tetragonal ZrOS [P4/nmm], -1.2% biaxial strain in the (110) plane by DFT-LDA → hole mass (harmonic mean over directions) 0.452 m_e
Sc$_2$InN$_3$ [#164], uniaxial ε_[0001] = +2%, ε$_⊥$ = 0 by GGA-PBEsol → hole mass (harmonic mean over directions) 0.411 m_e, energy relative to the unstrained cell 5.542 meV/atom, uniaxial stress, positive in tension 7.484 GPa
monoclinic Cu1 Ga1 O4 Si1 [Cc], +3% biaxial strain in the (001) plane by GGA-PBE (remark: doubtful) → hole mass (harmonic mean over directions) 2.853 m_e
WMo3Se8 [Pmm2] by rev-vdW-DF2 (remark: doubtful: two programs disagree under rev-vdW-DF2) → hole mass (harmonic mean over directions) 0.987 m_e
OsSbS [P21/c], +4.5% uniaxial strain along [100], other dimensions held by DFT-LDA → hole mass (harmonic mean over directions) 0.594 m_e
yttrium scandate (YScO$_3$) [#194], uniaxial strain ∥ [1-100]: -0.8% by GGA-PBE (remark: doubtful) → hole mass (harmonic mean over directions) 1.411 m_e
Ge9Si [R3m] by DFT-LDA (remark: doubtful: the gap is so narrow that the bands may be inverted) → hole mass (harmonic mean over directions) 0.041 m_e
Li$_4$SrSe$_2$Cl$_2$ [#123] by GGA-PBEsol → hole mass (harmonic mean over directions) 1.050 m_e
BaAl$_2$TiO$_6$ [#155] by GGA-PBE → hole mass (harmonic mean over directions) 1.000 m_e
BaAl$_2$ZrO$_6$ [#121] by r²SCAN → hole mass (harmonic mean over directions) 1.015 m_e
titanium orthosilicate (TiSiO$_4$) [#164] by DFT-LDA (remark: doubtful) → hole mass (harmonic mean over directions) 1.063 m_e
Sb$_2$SeTe$_2$, 2D form, +1.5% in-plane biaxial strain by GGA-PBE → hole mass (harmonic mean over directions) 0.522 m_e
Cs$_2$Tl$_2$Br$_3$F$_3$ [#160] by DFT-LDA (remark: doubtful) → hole mass (harmonic mean over directions) 1.363 m_e
RbNaMg2F6 [P4/mmm] by DFT-LDA (remark: doubtful) → hole mass (harmonic mean over directions) 3.328 m_e
lead metastannate (PbSnO$_3$) [#99], constrained to the PbTiO$_3$ lattice by DFT-LDA → hole mass (harmonic mean over directions) 0.673 m_e
SnSi$_3$C$_4$ [#215], uniaxial strain ∥ [111]: +0.8% by GGA-PBEsol → hole mass (harmonic mean over directions) 0.612 m_e, energy relative to the unstrained cell 0.981 meV/atom, uniaxial stress, positive in tension 3.345 GPa
LaAlTa$_2$O$_8$ [#5], ε$_{biax}$ = +2% in the (100) plane by r²SCAN (remark: doubtful) → hole mass (harmonic mean over directions) 2.984 m_e
h-boron nitride [#194] by rev-vdW-DF2 (remark: doubtful) → hole mass (harmonic mean over directions) 0.963 m_e
NaAgCl$_2$ [#38] by GGA-PBEsol → hole mass (harmonic mean over directions) 1.465 m_e
PbSnCl$_4$ [#166] by rev-vdW-DF2 → hole mass (harmonic mean over directions) 2.397 m_e, shear modulus (Hill average) 7.70 GPa, Young's modulus (Hill average) 20.28 GPa, elastic constant C11 37.97 GPa, elastic constant C12 17.56 GPa
MgHg$_3$S$_3$Se [#6] by revPBE (remark: doubtful: the gap is so narrow that the bands may be inverted) → hole mass (harmonic mean over directions) 0.127 m_e
Ti$_2$N$_2$O [#36] by GGA-PBEsol (remark: doubtful) → hole mass (harmonic mean over directions) 2.008 m_e
ScInGa$_2$O$_6$ [#146] by GGA-PBEsol (remark: doubtful) → hole mass (harmonic mean over directions) 1.924 m_e
Zn$_3$Ga$_2$O$_6$ [#160] by GGA-PBE → hole mass (harmonic mean over directions) 0.910 m_e